Computed values

Task: estimate the one-shot HSE06 on r2SCAN+rVV10 orbitals and geometries result for a freestanding (100)-oriented ZrO$_{2}$ thin film 6 cation layers thick, cut from the ferroelectric orthorhombic Pca2_1 phase (polarization axis c, 1×2 in-plane supercell, no surface passivation, 1 Zr replaced by Mg plus 1 O vacancy per 51 Å², substitution in the cation layer nearest the surface) (remark: the same calculation in r2SCAN+rVV10 missed its lab check; the doped film is only metastable; the doped film is only metastable with the dopants in the middle; includes a rearrangement of a face with the dopants in the middle).
Answer: dopant segregation energy referenced to the mid-film site, negative when segregation is favored -1.268 eV per Mg